First-principles data

## trigonal ThMo₂O₈ (thorium molybdate) [P3̄m1]
r2SCAN meta-GGA results
maximum phonon frequency ω_max at the Gamma point (no NAC): 989 cm⁻¹
Raman scattering efficiency of the strongest peak in the 700–1400 cm⁻¹ range: 321.2 10⁻⁹ per cm and steradian
integrated intensity of the strongest Raman peak between 700 and 1400 cm⁻¹ relative to the whole spectrum: 35 %
total Raman scattering efficiency in the 700–1400 cm⁻¹ range (excluding LO modes): 612.5 10⁻⁹ per cm and steradian

## trigonal CuDy₂KO₄ [P3̄m1]
r2SCAN+U results
maximum phonon frequency ω_max at the Gamma point (no NAC): 693 cm⁻¹
strongest IR peak intensity normalized to the sum of all IR intensities: 68 %
I_IR of the most intense line: 3103 km/mol per formula unit
ΣI_IR/V (all modes): 36.41 km/mol per Å³
ν (strongest IR line): 269 cm⁻¹

## tetragonal Sc₃C₄ [P4/mnc]
r2SCAN meta-GGA results
maximum phonon frequency ω_max at the Gamma point (no NAC): 1721 cm⁻¹
lowest optic-mode frequency ω_opt,min: 82 cm⁻¹
phonon ω_rms: 555 cm⁻¹

## hexagonal TlHg₄Pd₃Na [P6/mmm]
r2SCAN meta-GGA results
maximum phonon frequency ω_max at the Gamma point (no NAC): 211 cm⁻¹
lowest optic-mode frequency ω_opt,min: 36 cm⁻¹
vibrational frequency of sodium moving in phase with its own copies: 76 cm⁻¹